DFT results

Within PBEsol, Pb substituting for Sb in InSbTe2 (P4/mmm) (1 in 8) is found to have a calculated energy of the lowest unoccupied state relative to the highest occupied state of 0.000 eV. Within PBEsol, ordered Ga0.75Al0.25P0.5Sb0.25As0.25 (P1) (remark: doubtful: the gap is so narrow that the bands may be inverted) is found to have a conduction-band effective mass of 0.09 m_e. Within HSE06, the point defect I_S (site 1 of 6) in In2Na2S6Si (Cc) (1-in-24 replacement) is found to have a cell length a of 12.14 angstrom, a lattice parameter b of 8.042 angstrom, a unit cell dimension c of 12.58 angstrom, a ⟨dNN⟩ (dopant site, 4-fold coordination) of 3.047 angstrom and a volumetric strain based on volume per atom of 3.519 %. Within r2SCAN, Al2CuPd6 (Fmmm) is found to have a cell length a of 4.073 angstrom, a lattice parameter b of 10.22 angstrom, a unit cell dimension c of 12.20 angstrom, a density of 9.886 g/cm3, a ⟨dNN⟩ of 2.543 angstrom and a min. internuclear distance of 2.520 angstrom. Sr4CuPd3 (Pm) was studied in r2SCAN (remark: doubtful: it includes the strain energy of another functional's geometry), where its formation energy from the elements equals -0.43 eV/atom. Cr5MgSe5Te3 (Cm) was studied in SevenNet-0 (machine-learned potential), where its Debye temperature from elastic wave velocities equals 252.2 K. The neutral point defect Va_Li (site 4 of 6) in CuLi14MnO9 (P3) (supercell size: 25 atoms, reference: pure elements) was studied in PBEsol (remark: doubtful: a reported test of magnetic order or of stability may not show what is said of it), where its defect formation energy equals 1.66 eV. PSbSnZn (Cc) was studied in HSE06, where its conduction-band effective mass equals 0.06 m_e. The point defect Li_Sn in alpha-Sn (Fd-3m) (1-in-32 replacement) was studied in r2SCAN, where its density of states N(E) averaged over approximately EF ± 0.4 eV equals 0.270 states/eV per atom. Within r2SCAN, Ge4Ta3Ti3 (Amm2) is found to have a V/N of 16.1 Å³ per atom. Within PBEsol+D3(BJ), the (110) surface of Sr2AgBi (Fm-3m) (8.4 Å film) is found to have a work function φ of 2.50 eV. The point defect As_S (site 1 of 2) in CdCu2GeS3Te (Cm) (1-in-12 replacement) was studied in PBEsol, where its energy of substitution equals 1.32 eV.